Compound	Functional	Initial-state Hf-O bond length for the ligand that is lost [Å]	Summed Wiberg-Mayer bond order to the departing ligand	Reciprocal of the compliance constant of the bond that breaks [N/m]	net Bader charge on the leaving group in the reactant [e]	De to unrelaxed fragments [kJ/mol]
gas-phase reaction Hf(OMe)4(OH2) → Hf(OMe)4 + H2O	PBE0-D3(BJ)	2.408	0.24	52	0.03	78
gas-phase reaction HfCp(OEt)3 → HfCp(OEt)2 + OEt	PBE0-D3(BJ)	1.928	0.97	335	-0.67	497